With DFT (r2SCAN), we obtain for Ag4Li5GeSb2 [P3m1, No. 156] a volume of 17.4 Å³/atom.
Calculations on rock salt CeC with DFT (r2SCAN) yield a volume of 17.5 Å³/atom.
With DFT (r2SCAN), we obtain for BeIr2Ti [Fm-3m, No. 225] a volume of 13.0 Å³/atom.
With HSE06+D3, we obtain for GaTeBr [Pnma, No. 62] a volume of 30.7 Å³/atom.
With HSE06+D3, we obtain for CrWMo2S8 [Cmcm] a volume of 16.5 Å³/atom.
Calculations on S12CO2 [R-3m, No. 166] with HSE06+D3 yield a volume of 24.5 Å³/atom.
With r2SCAN+rVV10, we obtain for SnIn2MgN4 [Pmn21, No. 31] a volume of 14.6 Å³/atom.
With DFT (r2SCAN), we obtain for PON [P41, No. 76] a volume of 12.3 Å³/atom.
Calculations on V5ReN3 [Cm] with DFT (r2SCAN) yield a volume of 10.6 Å³/atom.
With DFT (r2SCAN), we obtain for Zn2AuGaTe4 [I-42m] a volume of 29.2 Å³/atom.
Calculations on C7N [R3m, No. 160] with DFT (r2SCAN) yield a volume of 8.8 Å³/atom.
With r2SCAN+rVV10, we obtain for Ag3PSe4 [C2] a volume of 23.6 Å³/atom.
Calculations on SnNb [P6/mmm, No. 191] with DFT (r2SCAN) yield a volume of 23.4 Å³/atom.
With DFT (r2SCAN), we obtain for AlTi2Ge3 [Amm2, No. 38] a volume of 15.8 Å³/atom.
Calculations on TiSnO4 [Pc] with DFT (r2SCAN) yield a volume of 11.2 Å³/atom.
With r2SCAN+rVV10, we obtain for WSeS [P31m, No. 157] a volume of 20.2 Å³/atom.
Calculations on Be3ZnSe4 [Pmn21, No. 31] with r2SCAN+rVV10 yield a volume of 18.3 Å³/atom.
With r2SCAN+rVV10, we obtain for H3PO2 [C2, No. 5] a volume of 11.3 Å³/atom.
With HSEsol, we obtain for Co2BeO4 [Fd-3m, No. 227] a volume of 7.8 Å³/atom.
Calculations on Mo5Si3Te3Se7S6 [Pm, No. 6] with r2SCAN+rVV10 yield a volume of 25.3 Å³/atom.
Calculations on AlB4 [P6/mmm, No. 191] with DFT (r2SCAN) yield a volume of 7.9 Å³/atom.
With DFT (r2SCAN), we obtain for Be2CaAs2 [P-3m1, No. 164] a volume of 17.6 Å³/atom.
Calculations on Pb8Cu2O9 [P1] with r2SCAN+U yield a volume of 20.9 Å³/atom.
With r2SCAN+D4, we obtain for LiB [R-3m, No. 166] a volume of 10.9 Å³/atom.